DFT results

1. Al3Ni2 (P-3m1, #164), isolated [10-10] wire in vacuum, 0.47 nm in diameter,, Al5Ni4 per period, 9 atoms in total: r2SCAN meta-GGA (remark: partly reconstructed from the ideal cut; magnetic here, unlike the bulk, perhaps spuriously) mean change in bond length on relaxing from the ideal cut 0.5 %, largest distance between nuclei across the wire 3.3 Å
2. one hydrogen atom introduced into the amorphous Ta75Si25 structure, one cell, ground-state site, nearby Ta at 1.96, 1.96, 2.03 and 2.04 Å: r2SCAN meta-GGA (remark: a learned potential made the glass) Bader charge of H -0.64 e, rough partial volume of H 2.6 Å³, largest displacement of a host atom (one of Si) 0.19 Å
3. MoN (Pnma), dissolved Pt, rich limits set by the pure elements or spontaneous vacancies, ignoring other compounds: optB86b-vdW on r2SCAN geometries (remark: the same calculation in r2SCAN missed its lab check; the perfect host can distort, which makes this less sure; this route is in doubt) equilibrium activation energy of diffusion by Mo vacancies, from its most stable site (Mo-rich) 3.35 eV, equilibrium activation energy of diffusion by Mo vacancies, from its most stable site (N-rich) 2.28 eV
4. m-HfO2, Al–Li defect pair (Al_Hf–Li_i), charge +1, spin 1/2, about C1 symmetry, nucleus: O with 1 Al at 1.90 Å, 1 Li at 1.92 Å, 1 O at 2.17 Å and 2 Hf at 2.20 to 2.74 Å, with the most spin: r2SCAN on HSE06 geometries quadrupole coupling eQVzz/h of ¹⁷O -8.15 MHz, net spin on the atom (in its Voronoi cell) 0.498 electrons
5. a Si vacancy near the interface of Al2O3 on 4H-SiC(0001), 5.9 Å into the 4H-SiC from interface 1, the Si face, (0001), of 4H-SiC against Al2O3, at a site bonded to 4 C: HSE06 hybrid DFT (remark: one site in one model; this method missed its lab check) vertical level above valence band of 4H-SiC (charge -2 to -3) 3.04 eV, relaxation energy after the vertical transition (charge -2 to -3) 0.34 eV, vertical level above valence band of 4H-SiC (charge -3 to -2) 2.37 eV, relaxation energy after the vertical transition (charge -3 to -2) 0.33 eV, mass-weighted displacement ΔQ between the charge states (-2/-3) 0.8 amu^½ Å
6. (101) surface of α-cristobalite SiO2 with 4.9 Q³ silanols/nm², band of the S-H stretch of weakly hydrogen-bonded SH bonded to Mo (one mode per cell) at the reacting site after the step O-MoOCl3* + H2S → O-MoOCl2(SH)* + HCl (earlier: MoOCl4 binds at O-H and loses Cl as HCl), lateral cell size 1.6 nm²: DFT (PBEsol) (remark: not checked against measurements; the product may have lower forms) infrared intensity (per cell, field normal to the surface) 5.2 km/mol
7. Si(110), with one H on each top Si atom, etch step (*Si)(*SiH)2Si(OCH3) + HCl(g) → (*Si)(*SiH)SiCl(OCH3) + *SiH2 (HCl breaking the Si-Si chain bond), 1.25 nm² cell: rev-vdW-DF2//r2SCAN+rVV10 (remark: r2SCAN+rVV10 missed its lab check on barriers) activation barrier (from the adsorbed state) 1.46 eV, transition-state energy (relative to the separated reactants) 1.23 eV, reverse barrier 0.96 eV, overall barrier (largest rise from any state to a later one) 1.46 eV
8. ZB GaAs, vanadium-for-Ga substitution, charge -1, spin 3/2, about C3v symmetry, nucleus: As with 4 Ga at 2.44 to 2.45 Å, 6.08 Å from the atom with the most spin, mean of 3 alike: DD-PBE0 on HSE06 geometries (remark: the isotropic part lacks core polarization) isotropic ⁷⁵As hyperfine coupling a 15.5 MHz, axial ⁷⁵As hyperfine coupling b (A∥ = a + 2b) -0.25 MHz